Task: estimate the r²SCAN+rVV10 result for Hg2MgTe3 (Cmc21, no. 36).
Answer: ΔE(VB1–VB2) 0.00 eV

Task: estimate the r²SCAN+rVV10 result for BiLi2RbI6 (R-3, no. 148).
Answer: ΔE(VB1–VB2) 0.03 eV

Task: estimate the r²SCAN+rVV10 result for SnBaNa2Te4 (I-42m, no. 121).
Answer: ΔE(VB1–VB2) 0.47 eV

Q: What does DFT-r2SCAN give for In2ZnGeN4 (I-42m, no. 121)?
A: The ΔE(VB1–VB2) is 0.00 eV.